crystal & space group & system & theory & remark & result & measured \\
\hline
hexagonal gadolinium cobalt nickel arsenide GdCo$_6$Ni$_3$As$_5$ & P6$_3$/mmc & - & PBE+U & - & largest spin moment on one atom 6.940 μB & - \\
monoclinic gold iron vanadium oxide AuFeV$_2$O$_7$ & C2 & +1.5% biaxial strain in the (001) plane & PBE & - & largest spin moment on one atom 3.926 μB; energy relative to the unstrained cell 1.638 meV/atom; mean in-plane stress, positive in tension 1.524 GPa & - \\
orthorhombic cesium barium vanadium fluoride CsBaVF$_7$ & Cmcm & - & r2SCAN & - & largest spin moment on one atom 1.000 μB & - \\
β-chromium phosphate & - & +1.5% biaxial strain in the (001) plane & rSCAN & not the ground state & largest spin moment on one atom 2.861 μB & unstrained CrPO4 (β, CrVO4 type, Cmcm): ordered moment = 2.5 μB (for Cr, neutron diffraction) \\
rhombohedral LiFeC$_2$O$_6$ & R32 & - & PBE+U & - & largest spin moment on one atom 4.223 μB & - \\
ReMoSSe3 & P3m1 & - & rVV10 & doubtful & largest spin moment on one atom 0.147 μB & - \\
tetragonal barium iron hafnium oxide BaFe$_2$HfO$_6$ & P4/mmm & - & revPBE & doubtful & largest spin moment on one atom 2.484 μB & - \\
tetragonal CaMn$_2$B$_2$O$_6$ & I4/mcm & - & PBE+U & - & largest spin moment on one atom 4.590 μB & - \\
K3LiMn2F8 & P-3m1 & - & PBE+U & - & largest spin moment on one atom 4.610 μB & - \\
tetragonal scandium iron carbide Sc$_3$Fe$_5$C$_2$ & P4/mbm & - & PBE & - & largest spin moment on one atom 0.580 μB & - \\
tetragonal Gd$_2$O$_3$ (gadolinium oxide) & P$\bar{4}$m2 & - & HSE06 & - & largest spin moment on one atom 6.842 μB & - \\
monoclinic NiV$_2$O$_6$ (nickel metavanadate) & C2/m & - & PBEsol & - & largest spin moment on one atom 1.433 μB & - \\